Zn<sub>5</sub>SeS<sub>4</sub> (I-4m2), lithium at the zinc position, site 4e at 0 0 0.4; r²SCAN with HSE06 band edges; transition level ε(0/-) measured from the VBM 0.12 eV; transition level ε(0/-) measured down from the CBM 2.93 eV
wurtzite aluminum nitride, pair made of an aluminum vacancy and oxygen at the nitrogen position; r²SCAN; transition level ε(+/0) measured from the VBM 0.51 eV; transition level ε(0/-) measured from the VBM 1.49 eV; transition level ε(-/2-) measured from the VBM 1.94 eV
Tl2Pb(SeO4)2 (R-3m), O vacancy; DD-RSH-CAM (remark: further charges may be stable; The perfect crystal gains by a distortion that a defect or a carrier set off in another calculation, so it is probably unstable at 0 K, and these numbers are for the undistorted form); transition level ε(2+/0) measured from the VBM 1.54 eV; transition level ε(2+/0) measured down from the CBM 4.49 eV
Rh2O3(II)-type indium(III) oxide, magnesium at the indium position; HSE; transition level ε(+/-) measured from the VBM 1.17 eV; transition level ε(+/-) measured down from the CBM 1.30 eV
2H ε-gallium selenide, arsenic at the selenium position, site 2i at 2/3 1/3 0.15; r²SCAN+rVV10 with HSE06 band edges; transition level ε(0/-) measured from the VBM 0.06 eV; transition level ε(0/-) measured down from the CBM 1.78 eV
W<sub>2</sub>O<sub>3</sub>(PO<sub>4</sub>)<sub>2</sub> (Pnma), antimony at the tungsten position, site 4c at 0.2 0.25 0.6; HSE; transition level ε(+/0) measured from the VBM 1.33 eV; transition level ε(+/0) measured down from the CBM 2.63 eV; transition level ε(0/-) measured from the VBM 2.85 eV; transition level ε(0/-) measured down from the CBM 1.11 eV
AgCu<sub>2</sub>SbS<sub>4</sub> (I-42m), nitrogen at the sulfur position; r²SCAN with HSE06 band edges; transition level ε(0/-) measured from the VBM 0.02 eV; transition level ε(0/-) measured down from the CBM 0.69 eV
chalcostibite-type copper antimony diselenide, copper vacancy; HSE; transition level ε(0/-) measured from the VBM 0.02 eV; transition level ε(0/-) measured down from the CBM 1.18 eV